Computed values

According to hybrid DFT (HSE06), monoclinic ordered Cd0.25Zn0.75WO4 (P2) has a theoretical bandgap of 4.4 eV.
According to TM, tetragonal ordered ZnSn0.5Si0.5N2 (I-4) ((001) biaxial strain, ε = -2%) has a theoretical bandgap of 1.6 eV.
According to HISS, tetragonal As2 Ba1 Pt2 (I4/mmm) has a theoretical bandgap of 0.0 eV.
According to DFT-PBEsol, monoclinic K2 La1 O4 Y1 (P2/m) (applied [010]–[001] shear of +3.38%) has a theoretical bandgap of 3.5 eV.